Ta (elemental tantalum) (space group Pm-3n) was studied in r2SCAN, where its interband ε2 (3 eV) equals 18 and its interband ε2 (5 eV) equals 10.
Ti5NbSn2 intermetallic (space group P-4m2) was studied in r2SCAN, where its states at the Fermi level per eV per atom of its element (Ti 3d) equals 1.09, its states at the Fermi level per eV per atom of its element (Nb 4d) equals 0.84, its states at the Fermi level per eV per atom of its element (Sn 5s) equals 0.014 and its states at the Fermi level per eV per atom of its element (Sn 5p) equals 0.21.